non-crystalline TeO₂, reaction Te-O + H2O → Te-OH + H-O of one molecule with one Te-O bond, in the final state of the reaction at Te in 4-fold O coordination, cleaving a typical 2.13 Å bond to O that linked 2 Te at an angle of 132° | r2SCAN+rVV10 (remark: a learned potential made the glass; other bonds change too) | Bader charge of the attacked Te: 2.37 e | Bader charge of the leaving O: -1.22 e | Bader charge of the molecule's O: -1.27 e | Bader charge of the transferred H: 0.65 e